Simulation summary

Formula & Space group & Theory & K_0 [GPa] \\
\hline
trigonal La3C2 & P-3m1 & r2SCAN+rVV10 & 39 \\
orthorhombic CsReBrCl3 & Ama2 & r2SCAN+rVV10 & 18 \\
triclinic YPSe3S & P-1 & r2SCAN+rVV10 & 19 \\
Ca6ZnIn & I4/mmm & r²SCAN & 24 \\
trigonal Zn5SeS4 & P3m1 & r²SCAN & 75 \\
rhombohedral Fe3ZnC & R-3m & r²SCAN & 161 \\
Cu3Au-type HfPt3 & - & r²SCAN & 252 \\
trigonal Ba3Bi2MnO9 & P-3m1 & r2SCAN+U & 129 \\
monoclinic FeI2 & C2/m & r2SCAN+U+rVV10 & 21 \\
Ti4MoFe3 & P4/mmm & r²SCAN & 197 \\
HfCu8In3 & R3m & r²SCAN & 132 \\
hexagonal Y3IrAl3Ge2 & P-62m & r²SCAN & 103 \\